{"formula": "Mo2ReO8", "sg": "C2/m", "xc": "r2SCAN+rVV10", "magnetization M [μB/atom]": 0.0}
{"formula": "Sr2Pt13Au4", "sg": "C2/m", "xc": "r2SCAN", "magnetization M [μB/atom]": 0.0}
{"formula": "Cs2GeP2", "sg": "Ibam", "xc": "PBE", "magnetization M [μB/atom]": 0.0}
{"formula": "Mg7Ni3O9", "sg": "P2/m", "xc": "r2SCAN", "magnetization M [μB/atom]": 0.0}
{"formula": "LiTi2Cl6", "sg": "P-1", "xc": "r2SCAN+rVV10", "magnetization M [μB/atom]": 0.3}
{"formula": "WCoB", "sg": "P-62m", "xc": "r2SCAN", "magnetization M [μB/atom]": 0.0}
{"formula": "YbPtGa2", "sg": "Cmcm", "xc": "PBE", "magnetization M [μB/atom]": 0.0}
{"formula": "Mn5Pd13Ge2", "sg": "Amm2", "xc": "PBE", "magnetization M [μB/atom]": 1.2}
{"formula": "LiAlSe2", "sg": "I-42d", "xc": "r2SCAN", "magnetization M [μB/atom]": 0.0}
{"formula": "IrAsI", "sg": "P-3m1", "xc": "r2SCAN+D3", "magnetization M [μB/atom]": 0.0}
{"formula": "Mn3Se2S", "sg": "Cmcm", "xc": "r2SCAN+rVV10", "magnetization M [μB/atom]": 0.0}
{"formula": "LiCaC2N", "sg": "Cm", "xc": "PBEsol", "magnetization M [μB/atom]": 0.0}
{"formula": "K2FeO4", "sg": "Pnma", "xc": "r2SCAN+U", "magnetization M [μB/atom]": 0.0}
{"formula": "LuRuSi", "sg": "Pnma", "xc": "PBE", "magnetization M [μB/atom]": 0.0}
{"formula": "TlAgHgTe2", "sg": "I-4m2", "xc": "r2SCAN+rVV10", "magnetization M [μB/atom]": 0.0}
{"formula": "UPH", "sg": "P-6m2", "xc": "r2SCAN+rVV10", "remark": "the magnetic order is undecided", "magnetization M [μB/atom]": 0.7}
{"formula": "Na3Ru4Ge4", "sg": "I-43m", "xc": "r2SCAN", "magnetization M [μB/atom]": 0.0}
{"formula": "K2LaIO6", "sg": "Fm-3m", "xc": "r2SCAN", "magnetization M [μB/atom]": 0.0}
{"formula": "KMnCrBr6", "sg": "Pc", "xc": "r2SCAN+U", "magnetization M [μB/atom]": 0.9}
{"formula": "W2BeB2", "sg": "Immm", "xc": "r2SCAN", "magnetization M [μB/atom]": 0.0}
{"formula": "Li2Hg2S3", "sg": "I2_13", "xc": "HSE06+D3", "magnetization M [μB/atom]": 0.0}
{"formula": "Rb2CuMo2Br9", "sg": "R3m", "xc": "r2SCAN", "magnetization M [μB/atom]": 0.0}
{"formula": "LaAlN2", "sg": "I-42d", "xc": "r2SCAN+rVV10", "magnetization M [μB/atom]": 0.0}
{"formula": "Sr3Cu2Fe2O5S2", "sg": "I4/mmm", "xc": "r2SCAN", "magnetization M [μB/atom]": 0.0}